We ran DFT (LDA) on 4H-carborundum (uniaxial strain ε = +1.6% along [1-100]) and found that its harmonic mean of the directional hole effective masses is 0.756 m_e. When unstrained SiC (4H, P63mc) is measured, the hole mass is 1 m_e (300 K).
We ran DFT-PBE on InAlO3 [R-3c] (remark: doubtful) and found that its harmonic mean of the directional hole effective masses is 1.894 m_e.
When Zn2STe [P-4m2] is calculated with GLLB-SC, the harmonic mean of the directional hole effective masses is 0.269 m_e.
When PbSnO2 [P4mm] (uniaxial strain ε = +1.5% along [110]) is calculated with DFT (LDA) (remark: doubtful), the harmonic mean of the directional hole effective masses is 2.711 m_e.